Calculated properties

Q: What does LAK with a full core hole on r²SCAN geometries give for an O atom (neighbours Zn at 2.12 Å (which has 4 O), In at 2.15 Å (5 O), In at 2.15 Å (6 O), In at 2.18 Å (5 O)) in amorphous mixed oxide of indium, gallium and zinc in the atomic proportions 10:1:1 (quenched sample no. 7, free of defects, convolved with a 1 eV broadening function, energies calibrated on the observed peak of ZnO) (remark: not checked against measurements; a learned potential made the glass)?
A: The O K-edge absorption cross section at the 1st of 3 peaks is 1.05 Mb, the O K-edge absorption cross section at the 2nd of 3 peaks is 0.84 Mb and the O K-edge XANES intensity at the top of peak 3 of 3 (as a cross section) is 0.45 Mb.

Q: What does LAK with a full core hole on r²SCAN geometries give for an O atom (neighbours Ga at 1.87 Å (which has 4 O), Ga at 1.92 Å (4 O), Ga at 1.92 Å (4 O); 2.08 Å from the defect) at an O vacancy (charge +2; the missing O was bonded to 4 Ga; nearest metals Ga at 2.0 Å, Ga at 2.1 Å, Ga at 2.3 Å, Ga at 2.4 Å and Ga at 3.6 Å) in amorphous oxide of Ga and Zn in the atomic ratio 5:1 (convolved with a 1 eV broadening function, energies calibrated on the observed peak of ZnO) (remark: not checked against measurements; a learned potential made the glass)?
A: The O K-edge XANES peak cross-section (only peak) is 1.50 Mb.

Task: estimate the r²SCAN with half a core hole result for an O atom (neighbours Zn at 1.94 Å (which has 4 O), In at 2.13 Å (5 O), In at 2.24 Å (5 O), In at 2.24 Å (6 O)) in amorphous oxide of In and Zn in the atomic ratio 1:1 (quenched sample no. 6, free of defects, convolved with a 1 eV broadening function, energies calibrated on the observed peak of ZnO) (remark: not checked against measurements; a learned potential made the glass).
Answer: O K-edge absorption cross section at the 1st of 4 peaks 1.20 Mb, O K-edge absorption cross section at the 2nd of 4 peaks 0.81 Mb, O K-edge XANES intensity at the top of peak 3 of 4 (as a cross section) 0.78 Mb and maximum cross-section of the 4th of 4 peaks in the O K-edge absorption spectrum 0.43 Mb

Q: What does r²SCAN with a full core hole give for an O atom (neighbours Ga at 1.90 Å (which has 4 O), Zn at 2.04 Å (4 O), Zn at 2.19 Å (4 O), In at 2.21 Å (5 O); 2.19 Å from the defect) at an O vacancy (charge 0; the missing O was bonded to 3 In and 1 Zn; nearest metals In at 2.2 Å, In at 2.3 Å, Zn at 2.4 Å, Zn at 3.2 Å and Zn at 3.2 Å) in amorphous In-Ga-Zn oxide (In:Ga:Zn = 2:1:3) (1 eV broadening, energy scale calibrated to ZnO's measured peak) (remark: not checked against measurements; a learned potential made the glass; it may ionize in a larger cell; includes a lasting rearrangement of the glass)?
A: The O K-edge absorption cross section at the 1st of 2 peaks is 1.20 Mb and the O K-edge absorption cross section at the 2nd of 2 peaks is 0.40 Mb.

Task: estimate the r²SCAN with a full core hole result for an O atom (neighbours Ga at 1.88 Å (which has 4 O), Ga at 1.89 Å (5 O), Ga at 1.91 Å (5 O)) in amorphous oxide of In and Ga in the atomic ratio 1:5 (quenched sample no. 5, free of defects, convolved with a 1 eV broadening function, energies calibrated on the observed peak of ZnO) (remark: not checked against measurements; a learned potential made the glass).
Answer: O K-edge XANES peak cross-section (only peak) 1.54 Mb

Task: estimate the LAK with a full core hole on r²SCAN geometries result for an O atom (neighbours Ga at 1.94 Å (which has 5 O), Ga at 2.03 Å (6 O), In at 2.16 Å (5 O), In at 2.36 Å (6 O)) in amorphous oxide of In and Ga in the atomic ratio 1:2 (quenched sample no. 7, free of defects, convolved with a 1 eV broadening function, energies calibrated on the observed peak of ZnO) (remark: not checked against measurements; a learned potential made the glass).
Answer: O K-edge absorption cross section at the 1st of 4 peaks 1.08 Mb, O K-edge absorption cross section at the 2nd of 4 peaks 0.69 Mb, O K-edge XANES intensity at the top of peak 3 of 4 (as a cross section) 0.61 Mb and maximum cross-section of the 4th of 4 peaks in the O K-edge absorption spectrum 0.30 Mb

Q: What does LAK with a full core hole on r²SCAN geometries give for an O atom (neighbours Zn at 1.85 Å (which has 3 O), Zn at 2.02 Å (4 O), Zn at 2.02 Å (4 O), In at 2.14 Å (5 O)) in amorphous mixed oxide of indium, gallium and zinc in the atomic proportions 1:1:2 (defect-free cell from quench 7, reconstructed into a lower-energy geometry, 1 eV spectral smearing, energy scale anchored to the experimental peak of ZnO) (remark: not checked against measurements; a learned potential made the glass)?
A: The O K-edge absorption cross section at the 1st of 2 peaks is 1.00 Mb and the O K-edge absorption cross section at the 2nd of 2 peaks is 0.82 Mb.

Task: estimate the r²SCAN with a full core hole result for an O atom (neighbours In at 2.04 Å (which has 4 O), In at 2.13 Å (5 O), In at 2.16 Å (6 O)) in InGaZnO4 (amorphous, low density, 5.53 g/cm³) (quenched sample no. 7, free of defects, convolved with a 1 eV broadening function, energies calibrated on the observed peak of ZnO) (remark: not checked against measurements; a learned potential made the glass).
Answer: O K-edge absorption cross section at the 1st of 6 peaks 0.81 Mb, O K-edge absorption cross section at the 2nd of 6 peaks 0.71 Mb, O K-edge XANES intensity at the top of peak 3 of 6 (as a cross section) 0.68 Mb, maximum cross-section of the 4th of 6 peaks in the O K-edge absorption spectrum 0.68 Mb, maximum cross-section of the 5th of 6 peaks in the O K-edge absorption spectrum 0.44 Mb and maximum cross-section of the 6th of 6 peaks in the O K-edge absorption spectrum 0.47 Mb

Q: What does r²SCAN with a full core hole give for an O atom (neighbours Ga at 1.86 Å (which has 4 O), In at 2.05 Å (5 O), In at 2.16 Å (5 O)) in amorphous mixed oxide of indium, gallium and zinc in the atomic proportions 1:4:1 (quenched sample no. 7, free of defects, convolved with a 1 eV broadening function, energies calibrated on the observed peak of ZnO) (remark: not checked against measurements; a learned potential made the glass)?
A: The O K-edge absorption cross section at the 1st of 4 peaks is 0.83 Mb, the O K-edge absorption cross section at the 2nd of 4 peaks is 1.03 Mb, the O K-edge XANES intensity at the top of peak 3 of 4 (as a cross section) is 0.85 Mb and the maximum cross-section of the 4th of 4 peaks in the O K-edge absorption spectrum is 0.49 Mb.

Task: estimate the LAK with a full core hole on r²SCAN geometries result for an O atom (of a hydroxyl; neighbours Zn at 2.06 Å (which has 4 O), In at 2.23 Å (5 O), In at 2.42 Å (6 O); H at 0.978 Å; 0.98 Å from the defect) at interstitial H (charge +1; as a hydroxyl; nearest metals Zn at 2.5 Å, In at 2.7 Å, In at 2.8 Å, In at 3.2 Å and In at 3.2 Å) in amorphous In-Ga-Zn oxide (In:Ga:Zn = 2:1:1) (1 eV broadening, energy scale calibrated to ZnO's measured peak) (remark: not checked against measurements; a learned potential made the glass).
Answer: O K-edge XANES peak cross-section (only peak) 1.51 Mb

Task: estimate the r²SCAN with half a core hole result for an O atom (neighbours Ga at 1.89 Å (which has 4 O), Zn at 2.00 Å (4 O), Ga at 2.03 Å (5 O), In at 2.24 Å (6 O)) in amorphous mixed oxide of indium, gallium and zinc in the atomic proportions 2:2:1 (quenched sample no. 7, free of defects, convolved with a 1 eV broadening function, energies calibrated on the observed peak of ZnO) (remark: not checked against measurements; a learned potential made the glass).
Answer: O K-edge absorption cross section at the 1st of 3 peaks 1.34 Mb, O K-edge absorption cross section at the 2nd of 3 peaks 1.13 Mb and O K-edge XANES intensity at the top of peak 3 of 3 (as a cross section) 0.59 Mb

Q: What does r²SCAN with a full core hole give for an O atom (neighbours In at 2.08 Å (which has 5 O), In at 2.17 Å (6 O), In at 2.20 Å (6 O), In at 2.58 Å (6 O)) in In2O3 in the amorphous state (quenched sample no. 5, free of defects, convolved with a 1 eV broadening function, energies calibrated on the observed peak of ZnO) (remark: not checked against measurements; a learned potential made the glass)?
A: The O K-edge absorption cross section at the 1st of 2 peaks is 1.08 Mb and the O K-edge absorption cross section at the 2nd of 2 peaks is 0.82 Mb.

Task: estimate the LAK with a full core hole on r²SCAN geometries result for an O atom (neighbours Ga at 1.84 Å (which has 4 O), In at 2.04 Å (6 O), In at 2.28 Å (6 O)) in amorphous mixed oxide of indium, gallium and zinc in the atomic proportions 3:2:1 (quenched sample no. 1, free of defects, convolved with a 1 eV broadening function, energies calibrated on the observed peak of ZnO) (remark: not checked against measurements; a learned potential made the glass).
Answer: O K-edge absorption cross section at the 1st of 2 peaks 0.92 Mb and O K-edge absorption cross section at the 2nd of 2 peaks 0.86 Mb

Task: estimate the r²SCAN with half a core hole result for an O atom (neighbours In at 2.07 Å (which has 5 O), In at 2.07 Å (5 O), In at 2.14 Å (5 O)) in amorphous In-Zn oxide (In:Zn = 5:1) (defect-free, quenched sample 2, 1 eV broadening, energy scale calibrated to ZnO's measured peak) (remark: not checked against measurements; a learned potential made the glass).
Answer: O K-edge absorption cross section at the 1st of 3 peaks 1.06 Mb, O K-edge absorption cross section at the 2nd of 3 peaks 0.98 Mb and O K-edge XANES intensity at the top of peak 3 of 3 (as a cross section) 0.51 Mb

Q: What does LAK with a full core hole on r²SCAN geometries give for an O atom (neighbours Ga at 1.90 Å (which has 6 O), Ga at 1.93 Å (5 O), In at 2.06 Å (6 O)) in amorphous oxide of In and Ga in the atomic ratio 2:1 (quenched sample no. 2, free of defects, convolved with a 1 eV broadening function, energies calibrated on the observed peak of ZnO) (remark: not checked against measurements; a learned potential made the glass)?
A: The O K-edge absorption cross section at the 1st of 3 peaks is 0.95 Mb, the O K-edge absorption cross section at the 2nd of 3 peaks is 0.76 Mb and the O K-edge XANES intensity at the top of peak 3 of 3 (as a cross section) is 0.82 Mb.

Q: What does r²SCAN with half a core hole give for an O atom (neighbours Ga at 1.87 Å (which has 4 O), Ga at 1.88 Å (4 O), Ga at 1.89 Å (4 O)) in amorphous mixed oxide of indium, gallium and zinc in the atomic proportions 3:1:2 (quenched sample no. 7, free of defects, convolved with a 1 eV broadening function, energies calibrated on the observed peak of ZnO) (remark: not checked against measurements; a learned potential made the glass)?
A: The O K-edge absorption cross section at the 1st of 3 peaks is 1.41 Mb, the O K-edge absorption cross section at the 2nd of 3 peaks is 0.87 Mb and the O K-edge XANES intensity at the top of peak 3 of 3 (as a cross section) is 0.40 Mb.

Task: estimate the r²SCAN with half a core hole result for an O atom (neighbours Ga at 1.90 Å (which has 4 O), Zn at 1.91 Å (4 O), In at 2.13 Å (6 O), Ga at 2.25 Å (5 O)) in amorphous In-Ga-Zn oxide (In:Ga:Zn = 5:1:3) (defect-free, quenched sample 6, 1 eV broadening, energy scale calibrated to ZnO's measured peak) (remark: not checked against measurements; a learned potential made the glass).
Answer: O K-edge absorption cross section at the 1st of 3 peaks 0.86 Mb, O K-edge absorption cross section at the 2nd of 3 peaks 1.39 Mb and O K-edge XANES intensity at the top of peak 3 of 3 (as a cross section) 0.37 Mb

Q: What does r²SCAN with half a core hole give for an O atom (neighbours Ga at 1.81 Å (which has 4 O), Ga at 1.84 Å (4 O), Zn at 2.04 Å (4 O)) in amorphous Ga-Zn oxide (Ga:Zn = 2:1) (defect-free, quenched sample 1, 1 eV broadening, energy scale calibrated to ZnO's measured peak) (remark: not checked against measurements; a learned potential made the glass)?
A: The O K-edge absorption cross section at the 1st of 2 peaks is 1.45 Mb and the O K-edge absorption cross section at the 2nd of 2 peaks is 0.48 Mb.

Q: What does r²SCAN with half a core hole give for an O atom (of a hydroxyl; neighbours In at 2.17 Å (which has 5 O), In at 2.19 Å (6 O); H at 0.991 Å; 0.99 Å from the defect) at interstitial H (charge +1; as a hydroxyl; nearest metals In at 2.4 Å, In at 2.7 Å, In at 2.8 Å, In at 2.9 Å and In at 3.3 Å) in amorphous In-Zn oxide (In:Zn = 2:1) (1 eV broadening, energy scale calibrated to ZnO's measured peak) (remark: not checked against measurements; a learned potential made the glass)?
A: The O K-edge absorption cross section at the 1st of 2 peaks is 0.89 Mb and the O K-edge absorption cross section at the 2nd of 2 peaks is 1.49 Mb.

Task: estimate the LAK with a full core hole on r²SCAN geometries result for an O atom (neighbours Zn at 1.91 Å (which has 4 O), Zn at 1.91 Å (4 O), In at 2.07 Å (6 O)) in amorphous In-Ga-Zn oxide (In:Ga:Zn = 2:1:2) (defect-free, quenched sample 7, 1 eV broadening, energy scale calibrated to ZnO's measured peak) (remark: not checked against measurements; a learned potential made the glass).
Answer: O K-edge absorption cross section at the 1st of 2 peaks 0.98 Mb and O K-edge absorption cross section at the 2nd of 2 peaks 0.35 Mb

Q: What does r²SCAN with half a core hole give for an O atom (neighbours Zn at 1.93 Å (which has 4 O), Zn at 1.96 Å (4 O), Zn at 1.99 Å (4 O), Zn at 2.04 Å (4 O)) in amorphous In-Ga-Zn oxide (In:Ga:Zn = 1:3:6) (defect-free, quenched sample 6, 1 eV broadening, energy scale calibrated to ZnO's measured peak) (remark: not checked against measurements; a learned potential made the glass)?
A: The O K-edge absorption cross section at the 1st of 3 peaks is 1.36 Mb, the O K-edge absorption cross section at the 2nd of 3 peaks is 0.67 Mb and the O K-edge XANES intensity at the top of peak 3 of 3 (as a cross section) is 0.62 Mb.

Task: estimate the r²SCAN with half a core hole result for an O atom (neighbours Ga at 1.83 Å (which has 4 O), Zn at 2.00 Å (4 O), Zn at 2.01 Å (4 O), Zn at 2.30 Å (5 O)) in amorphous Ga-Zn oxide (Ga:Zn = 1:5) (defect-free, quenched sample 1, 1 eV broadening, energy scale calibrated to ZnO's measured peak) (remark: not checked against measurements; a learned potential made the glass).
Answer: O K-edge absorption cross section at the 1st of 2 peaks 1.30 Mb and O K-edge absorption cross section at the 2nd of 2 peaks 1.04 Mb

Q: What does LAK with a full core hole on r²SCAN geometries give for an O atom (of a hydroxyl; neighbours In at 2.18 Å (which has 6 O), In at 2.23 Å (5 O), In at 2.32 Å (5 O); H at 0.998 Å; 1.0 Å from the defect) at interstitial H (charge +1; as a hydroxyl; nearest metals In at 2.6 Å, Ga at 2.7 Å, In at 2.7 Å, In at 2.9 Å and In at 3.0 Å) in amorphous mixed oxide of indium, gallium and zinc in the atomic proportions 3:1:1 (convolved with a 1 eV broadening function, energies calibrated on the observed peak of ZnO) (remark: not checked against measurements; a learned potential made the glass)?
A: The O K-edge absorption cross section at the 1st of 2 peaks is 0.89 Mb and the O K-edge absorption cross section at the 2nd of 2 peaks is 1.22 Mb.

Q: What does r²SCAN with half a core hole give for an O atom (neighbours Zn at 1.91 Å (which has 4 O), Zn at 1.96 Å (4 O), Zn at 2.00 Å (4 O), In at 2.18 Å (5 O)) in amorphous oxide of In and Zn in the atomic ratio 1:2 (quenched sample no. 1, free of defects, convolved with a 1 eV broadening function, energies calibrated on the observed peak of ZnO) (remark: not checked against measurements; a learned potential made the glass)?
A: The O K-edge absorption cross section at the 1st of 2 peaks is 1.20 Mb and the O K-edge absorption cross section at the 2nd of 2 peaks is 0.46 Mb.

Q: What does r²SCAN with a full core hole give for an O atom (neighbours Ga at 1.90 Å (which has 5 O), Ga at 1.99 Å (5 O), In at 2.22 Å (6 O), In at 2.37 Å (6 O)) in amorphous mixed oxide of indium, gallium and zinc in the atomic proportions 2:3:1 (quenched sample no. 2, free of defects, convolved with a 1 eV broadening function, energies calibrated on the observed peak of ZnO) (remark: not checked against measurements; a learned potential made the glass)?
A: The O K-edge absorption cross section at the 1st of 3 peaks is 1.77 Mb, the O K-edge absorption cross section at the 2nd of 3 peaks is 0.68 Mb and the O K-edge XANES intensity at the top of peak 3 of 3 (as a cross section) is 0.68 Mb.

Task: estimate the r²SCAN with half a core hole result for an O atom (neighbours Zn at 1.93 Å (which has 4 O), Zn at 1.99 Å (4 O), Zn at 2.00 Å (4 O), Zn at 2.05 Å (4 O)) in amorphous mixed oxide of indium, gallium and zinc in the atomic proportions 1:1:4 (quenched sample no. 6, free of defects, convolved with a 1 eV broadening function, energies calibrated on the observed peak of ZnO) (remark: not checked against measurements; a learned potential made the glass).
Answer: O K-edge absorption cross section at the 1st of 2 peaks 1.34 Mb and O K-edge absorption cross section at the 2nd of 2 peaks 0.54 Mb

Q: What does r²SCAN with half a core hole give for an O atom (neighbours Ga at 1.86 Å (which has 5 O), Ga at 1.86 Å (5 O), Ga at 2.05 Å (6 O)) in amorphous In-Ga-Zn oxide (In:Ga:Zn = 1:3:2) (defect-free, quenched sample 5, 1 eV broadening, energy scale calibrated to ZnO's measured peak) (remark: not checked against measurements; a learned potential made the glass)?
A: The O K-edge absorption cross section at the 1st of 2 peaks is 1.09 Mb and the O K-edge absorption cross section at the 2nd of 2 peaks is 1.13 Mb.

Task: estimate the r²SCAN with half a core hole result for an O atom (neighbours In at 2.08 Å (which has 5 O), In at 2.17 Å (5 O), In at 2.18 Å (5 O), In at 2.32 Å (6 O)) in amorphous In-Ga-Zn oxide (In:Ga:Zn = 5:1:6) (defect-free, quenched sample 6, 1 eV broadening, energy scale calibrated to ZnO's measured peak) (remark: not checked against measurements; a learned potential made the glass).
Answer: O K-edge absorption cross section at the 1st of 4 peaks 1.11 Mb, O K-edge absorption cross section at the 2nd of 4 peaks 0.83 Mb, O K-edge XANES intensity at the top of peak 3 of 4 (as a cross section) 0.83 Mb and maximum cross-section of the 4th of 4 peaks in the O K-edge absorption spectrum 0.49 Mb

Q: What does r²SCAN with a full core hole give for an O atom (neighbours Zn at 1.94 Å (which has 3 O), Zn at 2.01 Å (4 O), Zn at 2.02 Å (4 O), Zn at 2.15 Å (4 O); 1.52 Å from the defect) at an O vacancy (charge +2; the missing O was bonded to 4 Zn; nearest metals Zn at 1.8 Å, Zn at 1.9 Å, Zn at 2.0 Å, Zn at 2.1 Å and Zn at 3.0 Å) in amorphous oxide of In and Zn in the atomic ratio 1:3 (convolved with a 1 eV broadening function, energies calibrated on the observed peak of ZnO) (remark: not checked against measurements; a learned potential made the glass)?
A: The O K-edge absorption cross section at the 1st of 3 peaks is 1.06 Mb, the O K-edge absorption cross section at the 2nd of 3 peaks is 0.85 Mb and the O K-edge XANES intensity at the top of peak 3 of 3 (as a cross section) is 0.54 Mb.

Q: What does r²SCAN with half a core hole give for an O atom (neighbours Ga at 1.92 Å (which has 5 O), In at 2.08 Å (5 O), In at 2.10 Å (5 O)) in amorphous In-Ga oxide (In:Ga = 1:1) (defect-free, quenched sample 6, 1 eV broadening, energy scale calibrated to ZnO's measured peak) (remark: not checked against measurements; a learned potential made the glass)?
A: The O K-edge absorption cross section at the 1st of 2 peaks is 0.95 Mb and the O K-edge absorption cross section at the 2nd of 2 peaks is 1.21 Mb.

Task: estimate the r²SCAN with a full core hole result for an O atom (neighbours Ga at 1.85 Å (which has 4 O), Ga at 1.92 Å (5 O), In at 2.06 Å (4 O)) in amorphous In-Ga-Zn oxide (In:Ga:Zn = 1:2:1) (defect-free, quenched sample 6, 1 eV broadening, energy scale calibrated to ZnO's measured peak) (remark: not checked against measurements; a learned potential made the glass).
Answer: O K-edge absorption cross section at the 1st of 3 peaks 1.27 Mb, O K-edge absorption cross section at the 2nd of 3 peaks 0.97 Mb and O K-edge XANES intensity at the top of peak 3 of 3 (as a cross section) 0.53 Mb

Q: What does r²SCAN with a full core hole give for an O atom (neighbours Ga at 1.93 Å (which has 5 O), Zn at 2.00 Å (5 O), Zn at 2.01 Å (4 O), Zn at 2.06 Å (4 O)) in amorphous Ga-Zn oxide (Ga:Zn = 1:1) (defect-free, quenched sample 2, 1 eV broadening, energy scale calibrated to ZnO's measured peak) (remark: not checked against measurements; a learned potential made the glass)?
A: The O K-edge absorption cross section at the 1st of 3 peaks is 0.97 Mb, the O K-edge absorption cross section at the 2nd of 3 peaks is 1.05 Mb and the O K-edge XANES intensity at the top of peak 3 of 3 (as a cross section) is 0.51 Mb.